{"formula": "tetragonal LiRe2O6", "sg": "P4_2/mnm, no. 136", "xc": "r²SCAN", "DOS(EF) [per eV per atom]": 0.359}